First-principles data

According to PBEsol, the band of the antisymmetric Si-O stretch of O bonded to two Si (one mode per cell) at the reacting site after the step O-H* + Si(nPr)Cl3 → O-Si(nPr)Cl2* + HCl on a-SiO2 with 4.1 surface OH sites per nm² (1.5 nm² cell) (remark: such values missed their lab check in r2SCAN+rVV10; one small patch, and a learned potential made the glass; the product may have lower forms) has a harmonic wavenumber of 1119 cm-1.
At the rev-vdW-DF2 level, the band of the scissor of NH2 bonded to two Si (one mode per cell) at the reacting site before the step N-MoCl4* + NH3 → N-MoCl3(NH2)* + HCl (earlier: MoCl5 binds at N-H and loses Cl as HCl; one surface proton had also moved) on β-Si3N4(0001) surface terminated with 6.0 NH2 and 6.0 NH per nm² (1.5 nm² cell) (remark: such values missed their lab check in r2SCAN+rVV10) shows a harmonic wavenumber of 1546 cm-1.
According to RPBE at r2SCAN's lattice, interstitial carbon neighboring nitrogen in an interstitial position in 4H-SiC (P6_3mc) (4H polytype, charge +1, Cs symmetry, local vibrational mode: the 3rd highest of 5) has a harmonic wavenumber of 1253 cm-1.
At the RPBE at r2SCAN's lattice level, hydrogen in an interstitial position in Si (charge -1, C3v symmetry, local vibrational mode: the highest of 2, mainly a stretch of Si-H) (remark: may depend on the cell's size and k-points; rough, as the stretch pulls hard on its neighbours) shows a harmonic wavenumber of 987 cm-1.
At the PBEsol at r2SCAN's lattice level, silicon substituting for hafnium neighboring nitrogen in an interstitial position in monoclinic HfO2 (charge +3, C1 symmetry, local vibrational mode: the 2nd highest of 4) (remark: its lab check passed, but had no case like this) shows a harmonic wavenumber of 868 cm-1.
At the r2SCAN level, magnesium substituting for aluminum neighboring hydrogen in an interstitial position in α-Al2O3 (charge +2, C1 symmetry, local vibrational mode: the 3rd highest of 3, a bend or wag of H across its bond to O) shows a harmonic wavenumber of 1055 cm-1 and a harmonic wavenumber (¹⁸O in place of ¹⁶O at an O 1.00 Å from the defect's H) of 1052 cm-1.